Calculated properties

With r²SCAN, we obtain for monoclinic Cu5Si in No. 12 a mean distance d_avg of the 12 nearest atoms from the Si site of 2.532 angstrom.
With SevenNet-0 (machine-learned potential), we obtain for cubic CdBa2SeO6 in No. 225 a V/N of 14.3 Å^3/atom.
Calculations on rhombohedral CuSrF6 in No. 166 with SevenNet-0 (machine-learned potential) yield a bulk elastic modulus of 52 GPa.
Calculations on Sc5IrGa2 in I4/mmm (on the lattice of Ti5IrGa2) with r²SCAN yield a ⟨d_NN⟩ of 2.697 angstrom and a mean distance d_avg of the 14 nearest atoms from the Sc site of 2.903 angstrom.
With rMS-RPBEl, we obtain for hexagonal CuSc6TeSe in No. 189 (remark: doubtful: it includes the strain energy of another functional's geometry) an energy relative to the P-6 ordering of 2.510 meV per atom.
With rev-vdW-DF2, we obtain for cubic SnH4 in No. 217 (remark: doubtful) a hole eff. mass (directional harmonic avg.) of 0.989 m_0.
Calculations on rhombohedral SnFe4Hf3 in No. 166 with MACE-MPA-0 (machine-learned potential) yield a G_VRH of 83.38 GPa, a Hill Young's modulus E_H of 209.3 GPa, a second-order elastic constant C11 of 259.3 GPa, a second-order elastic constant C12 of 92.47 GPa, a second-order elastic constant C13 of 82.33 GPa and a second-order elastic constant C33 of 251.4 GPa.
Calculations on NbCo2 in P63/mmc with HSE06 yield a density of electronic states g(E) within roughly 0.4 eV on either side of the Fermi level of 0.496 states/eV per atom, an electron spin polarization in an energy window around E_F of -8.13 % and a highest spin magnetic moment among all atomic sites of 2.039 μB.